Computed values

SevenNet-0 (machine-learned potential) run on CrFePtPd (Pmm2) finished: frequency of the highest optical mode at Γ in the computed cell = 197.4 cm-1
DFT-PBE run on gray antimony (Sb) finished: frequency of the highest optical mode at Γ in the computed cell = 148.6 cm-1
MACE-MPA-0 (machine-learned potential) run on VSbO2Se2 (Cmmm) finished: frequency of the highest optical mode at Γ in the computed cell = 406.3 cm-1
SevenNet-l3i5 (machine-learned potential) run on tetragonal Sr₂ZrSnO₆ (P4/mbm) finished: frequency of the highest optical mode at Γ in the computed cell = 779.7 cm-1, energy relative to the ordered I4/m structure = 8.842 meV atom⁻¹
MACE-MPA-0 (machine-learned potential) run on hexagonal Gd2O3 (P-3m1) finished: frequency of the highest optical mode at Γ in the computed cell = 555.0 cm-1
PET-OMAD-S (machine-learned potential) run on Ag3NbSe4 (Ima2) finished: frequency of the highest optical mode at Γ in the computed cell = 301.3 cm-1, energy relative to the ordered P4̄3m structure = 189.5 meV atom⁻¹
MACE-MPA-0 (machine-learned potential) run on tetragonal KRbSeBr₆ (P4₂/mmc) finished: frequency of the highest optical mode at Γ in the computed cell = 203.2 cm-1, energy relative to the ordered I4̄m2 structure = -0.043 meV atom⁻¹
MACE-MPA-0+D3(BJ) (machine-learned potential) run on tetragonal MgMnTe₂ (P4̄m2), +2.4% uniaxial deformation along [001], cell otherwise fixed finished: frequency of the highest optical mode at Γ in the computed cell = 248.2 cm-1, strain energy = 2.650 meV atom⁻¹, uniaxial stress (+ tensile, − compressive) = 1.109 GPa